DFT results

compound & symmetry & system & method & lowest zone-center optical phonon frequency (negative if imaginary) [1/cm] \\
\hline
Ba$_{4}$Ge$_{3}$O$_{10}$ & I4/mmm, tetragonal & under uniaxial strain of +0.75% in the [110] direction & rigid-ion Morse (force field) & 62.07 \\